According to r²SCAN+rVV10//rev-vdW-DF2, the reaction NH3* + Br* → NH2* + HBr* on Si-terminated ZrSi2(021) (axes c < a < b) (remark: not checked against measurements) has a reaction energy (each species adsorbed separately) of 1.01 eV. According to PBEsol + Landauer transport, the (2 3 1) fault in CsCl-type IrAl whose displacement vector moved from the antiphase value 1/2[1 -1 1] to roughly [0.28 -0.32 0.39] (remark: the same calculation in r2SCAN missed its lab check on pure metals' clean boundaries; it slid to another displacement vector as it relaxed) has a specific resistance of 4.95 fΩ m², a mean electron reflection probability of 61.9 % and a Landauer conductance per area of 0.1250 ×10¹⁵ S/m².